Computed values

Crystal	Space group	Case	Theory	Remark	Result
tetragonal CdBa2	I4/mmm	In dopant on a Cd site, 1/9 substitution	rev-vdW-DF2	-	density of states within about 0.4 eV of the Fermi level 0.959 states/eV per atom
Co3Pt2NiSi3	P3m1	Bi substituting for Si (next to 7 Co and 1 Pt), 1 in 12	rVV10	-	density of states within about 0.4 eV of the Fermi level 0.711 states/eV per atom
Fe2Co5Ni3	P3m1	Pt substituting for Co (site 5 of 5), 5% Pt	r²SCAN	-	density of states within about 0.4 eV of the Fermi level 0.943 states/eV per atom; spin polarisation near the Fermi level -72.27 %; net spin moment of the cell 64.25 μB; largest spin moment on one atom 2.745 μB
TaS2	R-3m	O substituting for S, 5.56% O	TM	doubtful: a reported test of magnetic order or of stability may not show what is said of it	density of states within about 0.4 eV of the Fermi level 0.372 states/eV per atom
PtAgCu6	P4/mmm	neutral Cu vacancy (next to 4 Ag and 8 Cu), 32-atom cell	r²SCAN	-	density of states within about 0.4 eV of the Fermi level 0.280 states/eV per atom
CsCl-type AlIr	-	Pt dopant on an Ir site, 1/16 substitution	r²SCAN	-	density of states within about 0.4 eV of the Fermi level 0.387 states/eV per atom
orthorhombic Al5PtNiCo2Ru	Amm2	-	SOGGA	-	density of states within about 0.4 eV of the Fermi level 0.448 states/eV per atom
ZrMoSe3Te	P3m1	Cl substituting for Se (site 2 of 3), 1 in 12	HSE06	-	density of states within about 0.4 eV of the Fermi level 0.326 states/eV per atom
Ba2AgAuSb2	P-6m2	Ge substituting for Sb (next to 3 Ag), 1 in 8	MVS	-	density of states within about 0.4 eV of the Fermi level 0.194 states/eV per atom
L12 Ru3Nb	-	W dopant on a Nb site, 1/8 substitution	LDA	-	density of states within about 0.4 eV of the Fermi level 1.080 states/eV per atom
Hf3Zr3CoSb2	P-62m	Sc substituting for Hf, 16.7% Sc	HSE06	-	density of states within about 0.4 eV of the Fermi level 0.581 states/eV per atom
orthorhombic Al3PtRu2	Cmmm	neutral N in an interstitial position, calculated in a cell of 24 atoms	vdW-DF2	-	density of states within about 0.4 eV of the Fermi level 0.163 states/eV per atom